| Formula | Space group | Case | Theory | Remark | Substitution energy [eV] |
|---|---|---|---|---|---|
| YTi2Co3 | P4/mmm, no. 123 | Sc incorporated on the Ti sublattice, 1/8 substitution | DFT (r2SCAN) | doubtful: the cells may be in different spin or electronic states, so their differences needn't come from the stated change | -2.15 |